Computed values

We ran r2SCAN on Nb6RhIr (Pm-3) and found that its electronic density of states at the Fermi level N(E_F) is 0.55 per eV per atom.